Calculated properties

crystal	symmetry	functional	result
Sc2Mn12GaGe11 (scandium manganese gallium germanide)	P-6m2, No. 187	DFT (r2SCAN)	⟨V_Bader⟩(Sc) 10.9 Å3; ⟨V_Bader⟩(Mn) 11.7 Å3; ⟨V_Bader⟩(Ga) 14.6 Å3; ⟨V_Bader⟩(Ge) 17.6 Å3
NaHg2TcO4	I-4m2	r²SCAN+rVV10	average volume per atom 22.6 Å^3/atom
intermetallic Y2Ir3PtAl4	P-4m2, No. 115	DFT (r2SCAN)	ħω_p (intraband, unscreened) 4.29 eV; minimum principal-axis bare plasma energy ħω_p,min 3.80 eV; lowest plasmon energy 17.65 eV; fraction of incident sunlight absorbed by an opaque specimen 41 %; visible transmittance T_vis at a film thickness of 10 nm 25 %; width of the hyperbolic region 0.00 eV
O6Rb2Si2Zn	C2221, No. 20	r²SCAN shifted to the HSE06 gap	photon energy hν at the 1 per micron onset of direct absorption 6.01 eV; computed absorption edge offset above Eg 0.12 eV; photon energy hν at the 10 per micron onset of direct absorption 7.41 eV; optical absorption coefficient for vertical transitions at a wavelength of 589 nm 0.00 per μm; theoretical maximum power conversion efficiency of a 0.5 μm thick solar cell from direct absorption 0.0 %
TlMo3Se3 (thallium molybdenum selenide)	P63/m, No. 176	DFT (r2SCAN)	principal EFG component Vzz at the Tl site 3.46 ×10²¹ V/m²; EFG asymmetry parameter η at the Tl site 0.00; principal EFG component Vzz at the Mo site -6.52 ×10²¹ V/m²; EFG asymmetry parameter η at the Mo site 0.75; magnitude of e²qQ/h at the Mo site 3.47 MHz; position of the highest-frequency peak in the molybdenum NQR spectrum 0.956 MHz
intermetallic YPdPt4	F-43m, No. 216	DFT (r2SCAN)	Y 4d partial density of states at the Fermi level per eV per Y atom 0.51; Pd 4d partial density of states at the Fermi level per eV per Pd atom 0.24; Pt 5d partial density of states at the Fermi level per eV per Pt atom 0.49
C19H11NO2	Pc, No. 7	r²SCAN+rVV10	electron effective mass m* 12.00 m_0
Y5Ge3	I4/mcm	DFT (r2SCAN)	⟨V_Bader⟩(Y) 18.9 Å3; ⟨V_Bader⟩(Ge) 34.6 Å3